Computed values

Calculations on an In atom (bonded to 6 O; 3.37 Å from the defect) at interstitial H (charge -1; as H on metal; nearest metals Zn at 1.8 Å, In at 2.0 Å, Zn at 2.8 Å, Zn at 3.0 Å and In at 3.0 Å) in amorphous In-Zn oxide (In:Zn = 1:2) with LAK on r2SCAN geometries (remark: such values missed their lab check, which had only other elements; a learned potential made the glass; usually not the lowest form at this charge) yield a quadrupole coupling C_Q of ¹¹⁵In of 194 MHz.